DFT results

r2SCAN meta-GGA gives SrTl4 intermetallic (space group No. 139) a mass density of 9.72 g cm⁻³, an energy relative to the most stable decomposition products of 69 meV/atom, a cohesive energy of 2.22 eV/atom and an electronic density of states at the Fermi level N(E_F) of 0.46 per eV per atom. a learned potential, at 300 K with vibrations, on a structure that the potential relaxed and DFT didn't gives thulium gallium germanide (Tm3Ga2Ge3) (space group No. 63) a vibrationally corrected equilibrium volume at 300 K (machine learning interatomic potential) of 19.96 Å³ per atom.